RhPdSi (space group F-43m, No. 216) by r2SCAN meta-GGA => bulk modulus B_0 203 GPa
PrOs4B4 (space group P42/n) by r2SCAN meta-GGA => electronic density of states at the Fermi level N(E_F) 0.70 per eV per atom
FeBr2·4H2O (space group P21/c, No. 14) by r2SCAN+U+rVV10 shifted to the HSE06 gap => n_b(589 nm) 1.66, RI at 589 nm (along c) 1.70, index of refraction for 589 nm light polarized perpendicular to the bc-plane 1.74
Ba2MgRh2 (space group Immm, No. 71) by r2SCAN meta-GGA => lightness (L*) 74, CIE a* 5, b* -2, C*_ab 5
UCo2Zn20 (space group Fd-3m, No. 227) by r2SCAN meta-GGA => ⟨V_Bader⟩(U) 21.2 Å3, ⟨V_Bader⟩(Co) 12.8 Å3, ⟨V_Bader⟩(Zn) 14.4 Å3
Mn3NbO8 (space group Cc) by HSE06 hybrid DFT => max. abs. magnetic moment per Mn atom (within atomic spheres) 3.29 Bohr magnetons
Ta2WB2 (space group P4/mbm) by r2SCAN meta-GGA => ρ × λ (worst axis) 31.5 ×10⁻¹⁶ Ω m²
NaLaGa4S8 (space group Fddd, No. 70) by r2SCAN shifted to the HSE06 gap => a-axis refractive index at 589 nm 2.47, n_b(589 nm) 2.38, RI at 589 nm (along c) 2.32